We ran r2SCAN+rVV10//rev-vdW-DF2 on the splitting of surface-bound HF into adsorbed fluorine and hydrogen atoms on Co/Si-terminated CoSi2(110) (remark: the same calculation in rev-vdW-DF2 missed its lab check) and found that its forward barrier Ea,fwd, referenced to the adsorbed reactant is 0.38 eV and its ETS − E(gas-phase reactant) is 0.10 eV. When a surface Hf atom (bonded to 3 O and 4 F, and to N of the adsorbate; 2.6 Å below the adsorbate-free surface's top heavy atom) beside intact adsorbed Hf(NMe2)4 on a-HfO2 with F coverage of 6.7 nm⁻² (surface coverage 0.84 nm⁻²) is calculated with r2SCAN on r2SCAN+rVV10 geometries (remark: one small patch, and a learned potential made the glass; the surface is metastable, as it has a lower form), the Bader charge on Hf in the ground state is 2.69 e and the Bader charge on Hf in the core-hole state, including the charge of the hole is 2.81 e. We ran RPBE//r2SCAN+rVV10 on the reaction Ga(CH3)3(g) → Ga(CH3)2* + CH3* (dissociative adsorption; Ga(CH3)2 goes to the N atom and CH3 to the In atom) at two bonded surface atoms (bare In and bare N) on unpassivated clean InN(11-20) surface (1.40 nm² slab cell) (remark: not checked against measurements) and found that its adsorption energy before reaction, E(adsorbed) − E(separated) is -0.35 eV and its reaction energy with the separated reactants as the zero of energy, to the product is -0.77 eV. We ran HSE on a regular As–As bond with a single additional H atom, near the Al2O3/As-terminated In0.5Ga0.5As(001) interface (1.2 Å inside In0.5Ga0.5As from interface 2, where its bottom As-terminated (001) surface meets Al2O3) (remark: one site in one model; a metastable level; includes a wider rearrangement of the stack; this method missed its lab check) and found that its (0/-1) charge transition level above the VBM of In0.5Ga0.5As is 0.30 eV. We ran RPBE//r2SCAN+rVV10 on the etch step *NH + HF(g) → F (on 1 Al) + *NH-H (HF splitting its H-F bond) on AlN(10-10), with one OH on each top Al and one H on each top N (0.93 nm² cell) (remark: not checked against measurements; the surface is metastable, as it has a lower form) and found that its intrinsic barrier from the adsorbed state is 2.08 eV, its transition state energy with respect to the separated reactants is 1.67 eV and its activation energy of the reverse reaction is 0.18 eV. We ran ωB97M-V/C-PCM//B3LYP-D4 on the aqueous cleavage of the In-O bond of In(OH)F(H2O)-OIn(OH)2(H2O) (a cluster model of In2O3) by H2O2 (keeping its O-O bond) (3 further explicit waters, etchant at 1 mol/L, a path on which the metal first binds the new group) (remark: this method missed its lab check; the metal has fewer neighbors than in many solids, so may react far more easily than its film; the metal may hold too few waters; ωB97M-V's barriers on metals are below measured ones; forms with a further bridge, which can be much lower, were left out) and found that its effective activation Gibbs energy at 25 °C (maximum rise above the lowest preceding minimum, reactants and off-path minima included) is 45.4 kJ mol⁻¹ and its lg(k/s⁻¹) per bond from Eyring theory at 25 °C and c(etchant) = 1 mol/L is 4.8. We ran RPBE//rev-vdW-DF2 on the reaction N2H4* → NH2NH* + H* on Ir(211) precovered with 12.8 F per nm² (1.09 nm² cell) (remark: any barrier to entering the layer is left out) and found that its ETS − E(gas-phase reactant) is -0.67 eV. When an O atom (bonded to 2 Ga and 1 Zn; 3.26 Å from the defect) at an O vacancy holding one H (charge -1; as H on metal; the missing O was bonded to 2 Ga and 1 Zn; nearest metals Ga at 1.8 Å, Ga at 1.9 Å, Ga at 3.1 Å, Ga at 3.1 Å and Zn at 3.3 Å) in amorphous gallium zinc oxide with an atomic Ga:Zn ratio of 2:1 is calculated with r²SCAN (remark: not checked against measurements; a learned potential made the glass; metals trap two of the electrons; without the cell's charged background, about 0.2 eV higher per unit of positive charge; with the core hole its sign may differ), the initial-state O 1s core-level shift (CLS) from the mean O binding energy in the defect-free film is -0.12 eV and the initial-state O 1s core-level binding energy shift relative to the same atom in the defect-free structure is 0.09 eV. When the reaction SiH2Cl2* → SiH2Cl* + Cl* on Si-terminated C54-TiSi2(111) precovered with 4.4 CH3CH(CH3)O per nm² (1.36 nm² cell) is calculated with optB88-vdW//rev-vdW-DF2 (remark: not checked against measurements; the surface itself rearranges; the layer rearranges into a lower form than its reference; an adsorbed state may be short-lived; the layer rearranges into a higher form than its reference, and a lower one may exist; the layer has a lower arrangement that the search missed; the search may have missed a lower arrangement of the layer), the ΔEr (each adsorbed species calculated separately) is 0.67 eV. When the gas-phase reaction WCl5 + Si(NH2)(OSiH3)3 → W(NHSi(OSiH3)3)Cl4 + HCl (second reactant: a molecular model of an amino group on oxide; surface modeled: silicon oxynitride) is calculated with r2SCAN-D4//ωB97X-D3(BJ) (remark: not checked against measurements; strong spin-orbit coupling is left out), the enthalpic barrier at 298 K from infinitely separated reactants along the doublet reaction path is -2.2 kJ mol⁻¹. When gaseous GeI3 (name: triiodogermyl radical) is calculated with binary-encounter-Bethe (BEB) theory on Hartree-Fock orbitals with an ωB97M-V threshold (remark: this method missed its lab check), the total electron ionization (EI) cross-section maximum is 18.7 Å². When a Cr_{Mg} center in periclase (magnesium monoxide) (charge 0, spin 2, about D4h symmetry, nucleus: Cr with 6 O at 2.07 to 2.20 Å, part of the defect and with the most spin) is calculated with HSE, the ∫(ρ↑ − ρ↓) dV over the atom's Voronoi cell is 3.662 electrons, the s-orbital spin population in the atom's PAW sphere is 0.023 electrons, the integrated p spin density inside the atomic PAW sphere is 0.024 electrons and the d contribution to the site's PAW-sphere spin magnetisation is 3.594 electrons. We ran r2SCAN+rVV10 on Y adatom on free-standing 1L 1H-MoTe2 with one top-face Te atom exchanged for O (at the saddle point for penetration through the sheet) and found that its h above the central plane of the sheet is -3.74 Å, its Bader charge on the Y atom is 1.56 e, its local magnetic moment on the Y atom from Hirshfeld partitioning is 0.27 Bohr magnetons, its N↑ − N↓ is 3 Bohr magnetons, its minimum Y–Te separation is 2.69 Å and its deformation energy, E_def, of the 2D sheet is 3.00 eV. We ran r²SCAN on interstitial Mo in Zn4SeS3 (space group P-43m) (an ordered alloy) (remark: the spin is unsure; a lower state may be missing) and found that its Mo local moment for q = +2 (PAW sphere) is 1.57 Bohr magnetons, its Mo local moment for q = +1 (PAW sphere) is 0.78 Bohr magnetons and its Mo local moment for q = -1 (PAW sphere) is 2.24 Bohr magnetons. We ran DD-PBE0 on HSE06 geometries on the O_{C}-Ti_{Si} complex in 4H-carborundum (4H polytype, charge +1, spin 1/2, on the hexagonal site of C and the quasi-cubic site of Si, about Cs symmetry, nucleus: Si with 4 C at 1.83 to 1.91 Å, 3.11 Å from the atom with the most spin, mean of 2 alike) and found that its ∫(ρ↑ − ρ↓) dV over the atom's Voronoi cell is 0.007 electrons. We ran optB88-vdW//rev-vdW-DF2 on adsorbed AlH(CH3)I splitting into adsorbed AlHI and CH3 on θ-CuAl2(101) (Al/Cu-terminated) (remark: this method puts whole depositions too far uphill) and found that its ΔEr (each adsorbed species calculated separately) is 0.25 eV. We ran PBEsol ΔSCF on r2SCAN+rVV10 geometries on a surface Ga atom (bonded to 5 O, and to O of the adsorbate; 1.8 Å below the adsorbate-free surface's top heavy atom) beside reacted acetylacetone (enol) (split into C5H7O2 (on Ga) and H (on O)) on OH-terminated β-Ga2O3(010) with 5.8 terminal and 5.8 bridging hydroxyls per nm² (surface coverage 0.73 nm⁻²) (remark: its lab check passed, but had no case like this; its calibration, in a metal, may not carry over; other products may be lower) and found that its binding energy Eb of the gallium 2p3/2 level with respect to the vacuum level of the surface without adsorbates (calibrated to one measured line) is 1122.13 eV. When Ta dissolved in cubic ScAl (space group #221) (element-rich limits at μi = μi(pure element) or where a vacancy formation energy reaches zero, other compounds neglected) is calculated with RPBE on r2SCAN geometries (remark: the same calculation in r2SCAN missed its lab check; this route is in doubt), the activation energy for Al-vacancy-mediated diffusion at equilibrium under Sc-rich conditions, referenced to the most stable site is 3.05 eV and the activation energy for Al-vacancy-mediated diffusion at equilibrium under Al-rich conditions, referenced to the most stable site is 3.99 eV. When the reaction of MoO(OH)Cl3 with H2O to form MoO(OH)2Cl2 and HCl in the gas phase is calculated with CCSD(T)//ωB97X-D3(BJ) (remark: the same calculation in ωB97M-V missed its lab check on activation energies; its basis overbinds saddles with such heavy atoms, so the barrier is probably too low), the enthalpy barrier at 298 K with respect to the free reactants on the singlet potential energy surface is 0.7 kJ mol⁻¹. We ran binary-encounter-Bethe (BEB) theory on G0W0 levels//ωB97X-D3(BJ) on gaseous HfCl4(OH2) (name: aquatetrachlorohafnium) (remark: not checked against measurements) and found that its total electron impact ionisation cross-section at 100 eV is 19.3 Å², its total electron impact ionisation cross-section at 200 eV is 15.1 Å², its total electron impact ionisation cross-section at 500 eV is 8.74 Å² and its total electron impact ionisation cross-section at 1000 eV is 5.26 Å². When rock salt ZnO with Li on 16.7% of the cation sites and Ga on 16.7% of the cation sites (stress-free, one quasi-random Zn32Li8Ga8O48 cell) is calculated with r²SCAN (remark: the same calculation in r2SCAN+rVV10 missed its lab check), the ΔE vs. wurtzite (B4) is 91.3 meV per formula unit. We ran r2SCAN+rVV10 with HSE06 band edges on an Al_{i} center in triclinic ordered GeSe0.25S0.75 (space group #2) (ordered alloy, at the chemical-potential limit that minimizes the defect formation energy, μ_Al = -2.25 eV referenced to the element) (remark: a lower state may be missing; not checked against measurements) and found that its energy of formation for net charge +3 with the electron chemical potential at the VBM is 1.12 eV, its energy of formation for net charge +2 with the electron chemical potential at the VBM is 1.53 eV, its energy of formation for net charge +1 with the electron chemical potential at the VBM is 2.01 eV and its midgap formation energy is 2.82 eV. When the reaction in which Cl2 in water oxidizes the indium–phosphorus bond of the InP model cluster In(OH)2(H2O)-PH2 (stepwise oxidation mechanism, 3 additional explicit waters, etchant concentration 1 mol/L) is calculated with B3LYP-D4/C-PCM (remark: this method missed its lab check; a lower path may exist; the metal has fewer neighbors than in many solids, so may react far more easily than its film; the metal may hold too few waters; ωB97M-V's barriers on metals are below measured ones), the Gibbs energy change at 25 °C on going from the structure at the foot of the ωB97M-V barrier to the one at its top is 6.4 kJ mol⁻¹. We ran r2SCAN+rVV10 on the reaction N-H* + As(NMe2)3 → N-As(NMe2)2* + HNMe2 (first ligand exchange) on β-Si3N4(0001) with 6.0 NH2 and 6.0 NH per nm² (1.50 nm² cell) and found that its ZPVE correction to ΔE‡ referenced to the adsorbed reactants is -0.05 eV, its ZPE contribution to the barrier height measured from the separated reactants is -0.05 eV, its ZPE correction to the pre-reaction adsorption energy is 0.00 eV and its zero-point contribution to the reaction energy, with reactants and products each at infinite separation is -0.01 eV. We ran RPBE on O at the Σ11 (113)[1-10] symmetric tilt grain boundary of fcc Au (solute concentration at the boundary of 1 atom/0.71 nm²) (remark: only its sign in r2SCAN was checked against measurements) and found that its Rice-Wang change in cleavage work per impurity atom (negative when embrittling), impurity at its minimum-energy site on either cleaved surface is -1.01 eV. We ran r²SCAN on Cr dissolved in cubic ZrC (zirconium(IV) carbide) (space group #225) (element-rich limits at μi = μi(pure element) or where a vacancy formation energy reaches zero, other compounds neglected) (remark: not checked against measurements) and found that its activation energy for interstitial diffusion at equilibrium under Zr-rich conditions, referenced to the most stable site is 5.01 eV and its activation energy for interstitial diffusion at equilibrium under C-rich conditions, referenced to the most stable site is 6.16 eV. When isolated Ta(ads) on biaxially strained Cu(111) (ε = −1.5%, compressive) is calculated with RPBE (remark: not checked against measurements), the Ed (hopping, easiest direction) is 0.037 eV. We ran HSE06-D3(BJ)//r2SCAN+rVV10 on the etch step (*Ge)(*GeF)2GeF + H2O(g) → (*Ge)(*GeF)2Ge(OH) + HF(g) (H2O replacing F) on Ge(110), with one F on each top Ge atom (1.36 nm² cell) (remark: r2SCAN+rVV10 missed its lab check on barriers) and found that its ΔE‡ relative to the adsorbed reactants is 0.49 eV, its TS energy relative to isolated reactants is 0.01 eV, its energy barrier for the reverse reaction, starting from an intermediate is 0.15 eV and its overall energy barrier (largest increase from any state to a subsequent one, including desorption) is 0.49 eV. We ran LAK on r2SCAN geometries on InAlP2 (P-4m2) with 1.56% S substitution for P (3.4×10²⁰ cm⁻³) (ordered alloy, periodic dopants in charge state q = 0, undoped lattice parameters from r2SCAN, w/o SOC) (remark: not checked against measurements) and found that its dopant-induced shift of the lowest CBM sublevel is -0.101 eV, its spectral weight carried by the lowest level arising from the conduction-band-edge splitting is 37 %, its conduction band edge shift ΔEc on doping (second-lowest split level) is 0.005 eV, its spectral weight of the second-lowest level formed by splitting of the conduction band edge Ec is 50 %, its doping-induced shift of the third-lowest CBM sublevel is 0.126 eV and its spectral weight of the third-lowest split conduction-band-edge level is 12 %. We ran transition-state theory on r2SCAN-D4//PBE0-D3(BJ) on the gas-phase reaction Mg(OtBu)2 + NH3 → Mg(NH2)(OtBu) + tBuOH (remark: not checked against measurements; the saddle lies below the separated products; the reactants first form a complex; the barrier from the reactants' complex may be much higher) and found that its log10 of the rate per molecule in s⁻¹ at a co-reactant partial pressure of 100 Pa and 200 °C is 2.6, its log10 of the rate per molecule in s⁻¹ at a co-reactant partial pressure of 100 Pa and 300 °C is 3.8 and its log10 of the rate per molecule in s⁻¹ at a co-reactant partial pressure of 100 Pa and 400 °C is 4.7. When the reaction MoI4* → MoI3* + I* on Si-terminated tetragonal MoSi2(112) precovered with 16.9 Si per nm² (1.24 nm² cell) is calculated with RPBE//rev-vdW-DF2 (remark: the surface itself rearranges; the layer rearranges into a lower form than its reference; the layer has a lower arrangement that the search missed; counts from the reactant's rearranged layer), the forward barrier Ea,fwd, referenced to the adsorbed reactant is 0.26 eV. When the band of the Si-H stretch of SiH bonded to Ge and two Si (one mode per cell) at the reacting site before the step Br* + H* → HBr(g) (at two bonded surface atoms (Ge-Br and Ge-H)) on (110)-oriented silicon with hydrogen surface termination outside the reaction site (lateral cell size 1.3 nm²) is calculated with r2SCAN+rVV10, the average bond length for the stretching mode is 1.492 Å and the axial component of the bond's Cartesian interatomic force constant is 16.1 eV/Å².